{"compound": "clean TiN(100) surface", "system": "O atom (bonded to H and C, and to Ti of the surface) of intact adsorbed CF3COOH, coverage = 0.86/nm2", "method": "PBEsol ΔSCF on r2SCAN+rVV10 geometries", "remark": "not checked against measurements; at best metastable, as a reacted form is lower", "oxygen 1s binding energy plus the work function of the adsorbate-free surface, relative to the 1s binding energy of oxygen bonded to hydrogen and carbon in CF₃COOH vapor [eV]": -4.80}
{"compound": "hydroxylated monoclinic HfO₂(-111) surface (2.3 terminal OH/nm², 2.3 bridging OH/nm²)", "system": "O atom (in CH3O; bonded to C, and to Hf of the surface; accepting 2 H bonds from O) of reacted SiMe3(OMe) (split into C3H9Si (on O) and CH3O (on Hf)), coverage = 0.76/nm2", "method": "r2SCAN ΔSCF on r2SCAN+rVV10 geometries", "remark": "not checked against measurements; other products may be lower", "core-level O 1s binding-energy shift (relative to O bonded to C and Si in gaseous SiMe3(OMe)) [eV]": -1.48, "initial-state part of the O 1s shift (relative to O bonded to C and Si in gaseous SiMe3(OMe)) [eV]": 0.37, "final-state (screening) part of the O 1s shift (relative to O bonded to C and Si in gaseous SiMe3(OMe)) [eV]": -1.85}
{"compound": "amorphous indium gallium zinc oxide with an atomic ratio of In:Ga:Zn = 3:1:1", "system": "O atom (neighbours Ga at 1.92 Å (which has 4 O), Ga at 1.97 Å (5 O), In at 2.20 Å (6 O), In at 2.26 Å (5 O); 2.93 Å from the defect) at interstitial H (charge -1; as H on metal; nearest metals In at 1.9 Å, In at 1.9 Å, Ga at 2.7 Å, Zn at 3.0 Å and Zn at 3.0 Å)", "method": "HSE06 ΔSCF on r2SCAN geometries", "remark": "not checked against measurements; a learned potential made the glass; usually not the lowest form at this charge; includes a lasting rearrangement of the glass; without the cell's charged background, about 0.2 eV higher per unit of positive charge", "ΔEB(O 1s) with respect to the pristine-film O average [eV]": 0.72}
{"compound": "amorphous Si₃N₄ slab terminated by NH₂ (4.3 nm⁻²) and NH (4.3 nm⁻²)", "system": "O atom (in CH3O3S; bonded to S, and to Si of the surface) of reacted MeSO3H (split into CH3O3S (on Si) and H (on N)), coverage = 0.86/nm2", "method": "r2SCAN ΔSCF on r2SCAN+rVV10 geometries", "remark": "not checked against measurements; one small patch, and a learned potential made the glass; the surface is metastable, as it has a lower form; other products may be lower", "ΔEB(O 1s) vs. S-bound O in CH3SO3H(g) [eV]": -1.01, "initial-state part of the O 1s shift (relative to O bonded to S in gaseous MeSO3H) [eV]": 0.53, "final-state (screening) part of the O 1s shift (relative to O bonded to S in gaseous MeSO3H) [eV]": -1.54}
{"compound": "Si(100)-(2×1), with one H on each dimer atom", "system": "O atom (in CO; bonded to C) of reacted CO (inserted into a surface Si-Si bond), coverage 0.85 per nm²", "method": "HSE06 ΔSCF on r2SCAN+rVV10 geometries", "remark": "not checked against measurements; other products may be lower; less sure, as electrons probably drifted into a level that the hole pulls down", "O 1s binding energy shift relative to O bonded to C in gas-phase CO [eV]": -7.05}
{"compound": "amorphous In-Zn-O with In:Zn = 1:1", "system": "O atom (of a hydroxyl; neighbours In at 2.15 Å (which has 6 O), In at 2.18 Å (6 O), In at 2.54 Å (6 O); H at 0.993 Å; 0.99 Å from the defect) at interstitial H (charge +1; as a hydroxyl; nearest metals In at 2.6 Å, Zn at 2.6 Å, In at 2.7 Å, In at 2.9 Å and In at 3.0 Å)", "method": "LAK ΔSCF on r2SCAN geometries", "remark": "a learned potential made the glass; includes a lasting rearrangement of the glass; without the cell's charged background, about 0.2 eV higher per unit of positive charge", "ΔEB(O 1s) with respect to the pristine-film O average [eV]": 1.54}
{"compound": "a-InGaZnO₄ obtained at a quenching rate of 270 K ps⁻¹", "system": "O atom (neighbours Zn at 1.93 Å (which has 4 O), Zn at 1.99 Å (5 O), Zn at 2.03 Å (6 O), In at 2.09 Å (5 O)), pristine, quenched model 7", "method": "HSE06 ΔSCF on r2SCAN geometries", "remark": "not checked against measurements; a learned potential made the glass", "ΔEB(O 1s) with respect to the pristine-film O average [eV]": -0.12}
{"compound": "amorphous indium gallium zinc oxide with an atomic ratio of In:Ga:Zn = 4:2:3", "system": "O atom (neighbours Ga at 1.86 Å (which has 4 O), Ga at 1.90 Å (4 O), In at 2.18 Å (5 O); 2.46 Å from the defect) at an O vacancy (charge 0; the missing O was bonded to 3 In; nearest metals In at 1.6 Å, In at 2.0 Å, In at 2.2 Å, Ga at 3.0 Å and Zn at 3.2 Å)", "method": "r2SCAN ΔSCF", "remark": "not checked against measurements; a learned potential made the glass", "ΔEB(O 1s) with respect to the pristine-film O average [eV]": 0.36}